cubic ZrIrSb (331) (F-43m, #216); r²SCAN+rVV10 (remark: may be polar); surface formation energy: 2.14 J/m2
monoclinic Lu5CdSc5SiO18 (100) (Pc, #7); r2SCAN; surface formation energy: 1.07 J/m2